{"formula": "wurtzite AlN", "sg": "P63mc", "case": "+2.25% shear strain between [0001] and [1-100]", "xc": "DFT (PBEsol)", "energy relative to the unstrained cell [meV/atom]": 1.842, "shear stress [GPa]": 2.509}
{"formula": "Bi2SiO5", "sg": "Cmc2_1, #36", "case": "-3% axial strain in the [100] direction", "xc": "optB88-vdW", "energy relative to the unstrained cell [meV/atom]": 4.150, "uniaxial stress, positive in tension [GPa]": -2.986}
{"formula": "InGaS2", "sg": "P2_1/m, #11", "case": "biaxially strained by +2.4% in the (010) plane, cell otherwise fixed", "xc": "r2SCAN meta-GGA", "energy relative to the unstrained cell [meV/atom]": 3.601, "mean in-plane stress, positive in tension [GPa]": 0.800}
{"formula": "cubic Na3Sb", "case": "ε_biax = +1.5% in the (001) plane", "xc": "DFT (PBEsol)", "energy relative to the unstrained cell [meV/atom]": 0.564, "mean in-plane stress, positive in tension [GPa]": 0.238}
{"formula": "hexagonal LiO", "sg": "P63/mmc", "case": "+1.6% biaxial strain in the (10-10) plane, other dimensions held", "xc": "PET-MAD-S 1.6 (machine-learned potential)", "energy relative to the unstrained cell [meV/atom]": 2.425, "mean in-plane stress, positive in tension [GPa]": 2.960}
{"formula": "chalcopyrite AgAlS2", "sg": "I-42d, #122", "case": "-2% axial strain in the [001] direction", "xc": "vdW-DF-C09", "energy relative to the unstrained cell [meV/atom]": 0.624, "uniaxial stress, positive in tension [GPa]": -0.461}
{"formula": "ScGa2Al2N5", "sg": "R3m, #160", "case": "ε_biax = -1% in the (0001) plane", "xc": "DFT (PBEsol)", "energy relative to the unstrained cell [meV/atom]": 2.955, "mean in-plane stress, positive in tension [GPa]": -4.160}
{"formula": "Cd3HgTe4", "sg": "R3m", "case": "+2.25% uniaxial strain along [1-100]", "xc": "Stillinger-Weber (force field)", "energy relative to the unstrained cell [meV/atom]": 2.670, "uniaxial stress, positive in tension [GPa]": 1.132}
{"formula": "alpha-cristobalite SiO2", "case": "ε_biax = +2% in the (110) plane", "xc": "BEEF-vdW", "energy relative to the unstrained cell [meV/atom]": 1.083, "mean in-plane stress, positive in tension [GPa]": 1.000}
{"formula": "BeCdZn2S4", "sg": "R3m", "case": "-3% biaxial strain in the (0001) plane", "xc": "MACE-MPA-0 (machine-learned potential)", "energy relative to the unstrained cell [meV/atom]": 15.40, "mean in-plane stress, positive in tension [GPa]": -4.242}
{"formula": "In3Al2N2P3", "sg": "R3m, #160", "case": "-1.2% axial strain in the [1-100] direction", "xc": "r2SCAN meta-GGA", "energy relative to the unstrained cell [meV/atom]": 0.903, "uniaxial stress, positive in tension [GPa]": -1.372}
{"formula": "cubic BaZrO3", "sg": "Pm-3m", "case": "+3% shear strain between [110] and [001]", "xc": "SG4", "energy relative to the unstrained cell [meV/atom]": 3.485, "shear stress [GPa]": 2.550}
{"formula": "Cs4Cu3Ag", "sg": "Pmm2, #25", "case": "ε_biax = +1% in the (001) plane", "xc": "DFT (PBEsol)", "energy relative to the unstrained cell [meV/atom]": 0.483, "mean in-plane stress, positive in tension [GPa]": 0.202}
{"formula": "GeSi8C", "sg": "R3m", "case": "+0.5% biaxial strain in the (10-10) plane", "xc": "GFN1-xTB (tight binding)", "energy relative to the unstrained cell [meV/atom]": 0.201, "mean in-plane stress, positive in tension [GPa]": 0.620}
{"formula": "BeCu2SiS4", "sg": "I-42m, #121", "case": "ε_biax = +3% in the (100) plane", "xc": "r2SCAN meta-GGA", "energy relative to the unstrained cell [meV/atom]": 11.03, "mean in-plane stress, positive in tension [GPa]": 3.446}
{"formula": "Ga2NP", "sg": "R3m, #160", "case": "biaxially strained by +3% in the (0001) plane, cell otherwise fixed", "xc": "HISS", "energy relative to the unstrained cell [meV/atom]": 25.26, "mean in-plane stress, positive in tension [GPa]": 8.088}
{"formula": "Li2MgGeTe4", "sg": "I-4, #82", "case": "ε_biax = +1% in the (001) plane", "xc": "DFT-LDA", "energy relative to the unstrained cell [meV/atom]": 0.427, "mean in-plane stress, positive in tension [GPa]": 0.221}
{"formula": "Mg2Zn2STe3", "sg": "Pmm2, #25", "case": "+3% axial strain in the [100] direction", "xc": "r²SCAN+D4", "energy relative to the unstrained cell [meV/atom]": 4.081, "uniaxial stress, positive in tension [GPa]": 1.526}
{"formula": "InAl3N2As2", "sg": "P3m1", "case": "+2.4% shear strain between [1-100] and [11-20]", "xc": "MACE-MPA-0 (machine-learned potential)", "energy relative to the unstrained cell [meV/atom]": 0.750, "shear stress [GPa]": 0.562}
{"formula": "Sc3CuO6", "sg": "P-1, #2", "case": "biaxially strained by +3% in the (010) plane, cell otherwise fixed", "xc": "DFT-LDA", "energy relative to the unstrained cell [meV/atom]": 24.07, "mean in-plane stress, positive in tension [GPa]": 11.55}
{"formula": "Ga4AlP2As3", "sg": "R3m, #160", "case": "ε_biax = -3% in the (0001) plane", "xc": "DFT (PBEsol)", "energy relative to the unstrained cell [meV/atom]": 22.47, "mean in-plane stress, positive in tension [GPa]": -5.791}
{"formula": "monoclinic NiP2", "sg": "C2/c, #15", "case": "ε_biax = +1.5% in the (010) plane", "xc": "GAM", "energy relative to the unstrained cell [meV/atom]": 4.501, "mean in-plane stress, positive in tension [GPa]": 3.320}
{"formula": "Y2CS", "sg": "R3m, #160", "case": "ε_biax = -2.25% in the (11-20) plane", "xc": "DFT (PBEsol)", "energy relative to the unstrained cell [meV/atom]": 14.75, "mean in-plane stress, positive in tension [GPa]": -5.580}
{"formula": "rocksalt ZrN", "case": "+1.2% axial strain in the [001] direction", "xc": "PET-OMat-S (machine-learned potential)", "energy relative to the unstrained cell [meV/atom]": 2.209, "uniaxial stress, positive in tension [GPa]": 4.794}